| compound | system | method | remark | result |
|---|---|---|---|---|
| inward diffusion of N at the W(100) surface | 1.2 N atoms/nm², from its most stable site up to 2.15 Å deep to that 2.15 to 4.3 Å deep | r²SCAN+rVV10 + harmonic transition-state theory on rescaled rev-vdW-DF2 geometries and vibrations | the same calculation in rev-vdW-DF2 missed its lab check | log₁₀[k(200 °C)/s⁻¹] -3.0; log₁₀[k(300 °C)/s⁻¹] -0.3; log₁₀[k(400 °C)/s⁻¹] 1.7 |
| O vacancy near the interface of Al2O3/SiO2 on the Si(001) substrate | lower Si(001) face, interface 4 with a-SiO2, site 0.0 Å into the SiO2, bonded to 2 Si | DFT-HSE06 | one site in one model | net spin magnetic moment in charge state 0 0.00 Bohr magnetons; shortest Si-Si distance across the vacancy in charge state 0 2.48 angstrom |
| amorphous oxide of In and Zn in the atomic ratio 1:2 | Zn atom (bonded to 4 O; 3.42 Å from the defect) (the higher in shift of 2 such) at an O vacancy holding one H (charge -1; as H on metal; the missing O was bonded to 4 Zn; nearest metals Zn at 1.8 Å, Zn at 1.8 Å, Zn at 2.0 Å, Zn at 2.1 Å and Zn at 2.9 Å) | DFT-r2SCAN | not checked against measurements; a learned potential made the glass; it may ionize in a larger cell; metals trap two of the electrons, and in HSE06 such forms are almost never as stable as charge +1; without the cell's charged background, about 0.2 eV higher per unit of positive charge; with the core hole its sign may differ | initial-state Zn 1s core-level binding energy shift relative to the Zn average in the defect-free film 0.22 eV; initial-state ΔBE(Zn 1s) vs. the same atom without the defect -0.03 eV |
| Ta3N5 (amorphous) | one He atom, at one cell's bottleneck, in a ring of 4 Ta and 4 N atoms, centred 1.66 Å from the nearest atom of the undisturbed glass, closest contact He to N 1.94 Å | r²SCAN on r²SCAN+rVV10 geometries | not checked against measurements; a learned potential made the glass; counted from a lower form of the glass | energy barrier for diffusion along the easiest path through the glass (highest point minus lowest-energy site) 1.64 eV |